Calculated properties

AgCoPdO4 (Imma); r2SCAN+U; electron density of states mass: 0.85 m_e; effective density of conduction states at 300 K: 2e+19 per cm³; distance to the next conduction band: 0.36 eV; hole mass: 5.7 m_e; hole density of states mass: 14 m_e; effective density of valence states at 300 K: 1.3e+21 per cm³
Rb2PtO2 (No. 139); r2SCAN; mean Bader basin volume (Rb): 26.9 Å³; mean Bader basin volume (Pt): 30.4 Å³; mean Bader basin volume (O): 17.8 Å³
RbZnAlAs2 (Cmme); r2SCAN+rVV10 shifted to the HSE06 gap; theoretical onset above band gap: 0.80 eV; onset of direct absorption at 10 per μm: 2.83 eV; direct absorption at 589 nm: 0.24 per μm; efficiency of an ideal solar cell 0.5 μm thick by direct absorption: 11.3 %
KYCuBr5 (C2/c); r2SCAN+rVV10; volume: 31.6 Å³ per atom
Na3CdF6 (No. 148); r2SCAN; magnetisation: 0.080 T; spin polarisation at Fermi level: -100 %
Y4GeTe3 (No. 139); r2SCAN+rVV10; resistivity times mean free path along worst axis: 30.5 ×10⁻¹⁶ Ω m²
Fe15Rh (No. 221); r2SCAN (remark: metallic, and in good metals electrons carry most of the heat); bulk over shear modulus: 3.07; longitudinal sound speed: 5.67 km/s; transverse sound speed: 2.70 km/s; mean sound speed: 3.04 km/s; Debye temperature: 396 K; minimum lattice thermal conductivity: 1.2 W/(m K)
Mg2VO4 (No. 141); r2SCAN+U; mean Bader charge (Mg): 1.75 e; mean Bader charge (V): 2.15 e; mean Bader charge (O): -1.41 e
RbCr3S5 (No. 12); r2SCAN; magnetic moment: 0.00 μB per atom
Ag5Zn3 (No. 123); r2SCAN; colour CIELAB (L*): 92; colour CIELAB (a*): 3; colour CIELAB (b*): 17; colour CIELAB (C*): 17
PbTi(PO4)2 (C2/c); r2SCAN; bulk modulus: 62 GPa
YTi4Ir5 (No. 123); r2SCAN; net spin moment (with spin-orbit coupling): 0.62 μB per formula unit
CoFeAlO4 (P4122); r2SCAN+U shifted to the HSE06 gap; refractive index at long wavelengths: 2.01; electronic permittivity: 4.05; refractive index at 589 nm: 2.08; birefringence at long wavelengths: 0.000; birefringence at 589 nm: 0.000; Abbe number: 18
SrIrAl (No. 57); r2SCAN; mean Bader basin volume (Sr): 19.9 Å³; mean Bader basin volume (Ir): 36.4 Å³; mean Bader basin volume (Al): 10.3 Å³
Y2NiGe3 (Pmm2); r2SCAN; colour CIELAB (L*): 74; colour CIELAB (a*): 3; colour CIELAB (b*): 2; colour CIELAB (C*): 4
In6PuO12 (No. 148); r2SCAN+U; electrons per atom (filled shells, Pu 5f): 4.7; band centre from the valence band top (filled shells, Pu 5f): -1.92 eV; electrons per atom (filled shells, O 2p): 4.8; band centre from the valence band top (filled shells, O 2p): -2.51 eV